Calculated properties

1. AcWO$_4$F (space group C2/m): r2SCAN meta-GGA hole effective mass at 20° from the normal to the ab plane 12 m₀, hole effective mass along a direction 9° from [10−1] 18 m₀
2. La$_7$Rh$_2$Ge$_2$ (space group Imm2): r2SCAN meta-GGA number of 4s electrons per germanium atom in filled states 1.4, band center ε_4s − E$_F$ of occupied Ge states -7.95 eV, number of 4p electrons per germanium atom in filled states 3.0, band center ε_4p − E$_F$ of occupied Ge states -1.80 eV
3. WIr (space group P4/mmm): r2SCAN meta-GGA absorption cross section per unit volume of a small sphere in water from 400 to 700 nm 8.6 μm²/μm³, absorption cross section per unit volume of a small sphere in water from 700 to 1350 nm 4.6 μm²/μm³
4. VCrGe (space group Pnma): r2SCAN meta-GGA number of 3d electrons per vanadium atom in filled states 3.9, band center ε_3d − E$_F$ of occupied V states -2.08 eV, number of 3d electrons per chromium atom in filled states 5.1, band center ε_3d − E$_F$ of occupied Cr states -2.28 eV, number of 4s electrons per germanium atom in filled states 1.4, band center ε_4s − E$_F$ of occupied Ge states -9.76 eV